Relaxed structures from a DFT study of Mn on Ga's site next to Zn on Ga's site in GaN (P63mc)

They can include metastable forms, forms that only their symmetry keeps from distorting, and reference structures, such as a clean host or a free molecule. Many lattices were held, and may come from another functional. Learned potentials proposed many of the starting structures, and made any amorphous part.

A supercell with the defect (76 Ga, 1 Mn, 78 N and 1 Zn atoms, charge +1, net moment 2 μB), relaxed in HSE06:
156
Lattice="11.1438 -2.7574 5.1846 -1.592 -8.2721 10.3692 6.3679 -5.5148 -10.3692" pbc="T T T"
N 7.965 -6.444 -8.416
Ga 6.369 -7.362 -7.767
N 4.787 -4.59 -5.855
N 6.371 -7.355 -5.821
N 9.56 -7.351 -5.824
N 12.763 -7.351 -5.823
Ga 6.368 -9.194 -5.186
Ga 4.78 -6.43 -5.192
Ga 7.963 -6.431 -5.191
Ga 11.149 -6.431 -5.183
N 6.36 -9.197 -3.219
N 9.551 -9.191 -3.233
N 12.736 -9.19 -3.229
N 15.917 -9.2 -3.23
N 4.777 -6.431 -3.241
N 7.959 -6.435 -3.238
N 11.143 -6.434 -3.232
N 3.187 -3.676 -3.235
N 6.365 -3.686 -3.224
Ga 4.776 -10.125 -2.628
Ga 7.965 -10.107 -2.599
Ga 11.142 -10.112 -2.594
Ga 14.316 -10.12 -2.588
Ga 9.55 -7.353 -2.595
Ga 12.725 -7.355 -2.588
Ga 15.879 -7.372 -2.607
Ga 6.366 -7.348 -2.6
Ga 4.776 -4.596 -2.59
Ga 7.954 -4.598 -2.59
N 6.265 -12.817 -0.608
N 4.776 -10.231 -0.597
N 7.965 -10.109 -0.649
N 11.145 -10.111 -0.64
N 14.33 -10.11 -0.636
N 3.199 -7.371 -0.648
N 6.356 -7.368 -0.649
N 9.549 -7.353 -0.641
N 12.738 -7.353 -0.638
N 4.772 -4.596 -0.636
N 7.955 -4.601 -0.634
N 11.139 -4.596 -0.634
N 3.171 -1.822 -0.637
Mn 4.776 -11.951 0
Ga 7.977 -11.913 0.017
Ga 11.138 -11.945 -0.003
Ga 14.325 -11.949 -0.003
Ga 6.413 -9.181 0.036
Ga 9.564 -9.185 0.004
Ga 12.737 -9.191 0
Ga 4.776 -6.436 0.007
Ga 7.958 -6.437 0.004
Ga 11.143 -6.435 -0.001
Ga 14.331 -6.429 -0.006
Ga 3.183 -3.678 0.002
Ga 6.365 -3.677 -0.001
Ga 9.548 -3.681 -0.003
Ga 1.577 -0.954 0.018
N 4.776 -12.036 1.748
N 3.118 -9.16 1.935
N 6.435 -9.159 1.933
N 9.557 -14.705 1.955
N 14.335 -11.956 1.965
N 7.964 -11.943 1.951
N 11.145 -11.948 1.951
N 9.57 -9.192 1.954
N 12.744 -9.195 1.953
N 1.588 -6.422 1.954
N 4.777 -6.435 1.956
N 7.969 -6.42 1.956
N 11.148 -6.434 1.954
N 3.185 -3.677 1.955
N 6.368 -3.674 1.955
N 9.556 -3.668 1.966
Ga 6.409 -12.887 2.578
Ga 9.561 -12.868 2.594
Ga 12.731 -12.865 2.586
Ga 7.964 -10.091 2.601
Ga 11.152 -10.108 2.594
Ga 14.334 -10.108 2.586
Zn 4.777 -10.036 2.608
Ga 3.179 -7.355 2.593
Ga 6.375 -7.355 2.591
Ga 9.553 -7.354 2.59
Ga 12.74 -7.356 2.587
Ga 1.591 -4.595 2.594
Ga 4.778 -4.601 2.592
Ga 7.959 -4.592 2.589
Ga 11.144 -4.604 2.588
Ga 3.198 -1.848 2.595
Ga 6.371 -1.842 2.589
N 6.356 -12.864 4.515
N 9.549 -12.868 4.544
N 12.73 -12.867 4.535
N 11.15 -10.11 4.548
N 9.553 -7.351 4.546
N 12.742 -7.357 4.543
N 6.373 -7.346 4.548
N 4.782 -4.592 4.547
N 7.974 -4.574 4.547
N 11.145 -4.602 4.545
N 14.431 -15.574 4.577
N 1.587 -10.108 4.553
N 4.777 -10.118 4.602
N 7.965 -10.108 4.55
N 3.184 -7.351 4.551
N 1.592 -4.594 4.552
Ga 12.718 -14.671 5.202
Ga 4.777 -11.932 5.19
Ga 7.954 -11.943 5.178
Ga 11.132 -11.942 5.19
Ga 14.284 -11.94 5.222
Ga 3.195 -9.197 5.183
Ga 6.36 -9.195 5.184
Ga 9.553 -9.191 5.187
Ga 12.743 -9.196 5.188
Ga 11.147 -6.452 5.186
Ga 1.596 -6.436 5.179
Ga 4.778 -6.436 5.183
Ga 7.961 -6.435 5.183
Ga 3.188 -3.677 5.183
Ga 6.37 -3.676 5.189
Ga 9.569 -3.711 5.204
N 12.731 -14.701 7.136
N 7.949 -11.953 7.133
N 11.125 -11.951 7.14
N 3.177 -9.189 7.148
N 6.369 -9.188 7.147
N 9.551 -9.191 7.142
N 1.582 -6.435 7.15
N 4.771 -6.434 7.142
N 7.958 -6.433 7.138
N 11.143 -6.431 7.138
Ga -0.012 -7.348 7.73
Ga 9.541 -12.867 7.776
Ga 12.732 -12.849 7.785
Ga 1.595 -10.11 7.772
Ga 4.775 -10.112 7.767
Ga 7.955 -10.113 7.77
Ga 11.146 -10.111 7.77
Ga 3.182 -7.356 7.773
Ga 6.365 -7.355 7.775
Ga 9.549 -7.353 7.772
N 4.77 -10.109 9.731
N 7.955 -10.115 9.731
N 11.146 -10.112 9.73
N 3.156 -7.351 9.732
N 6.361 -7.352 9.737
N 9.55 -7.35 9.729
Ga 9.551 -9.193 10.334
Ga 11.142 -11.95 10.365
Ga 3.183 -9.191 10.37
Ga 6.364 -9.193 10.361
N 11.14 -11.943 12.336
N 6.377 -9.194 12.332
N 9.552 -9.19 12.299
Ga 7.973 -10.104 12.915
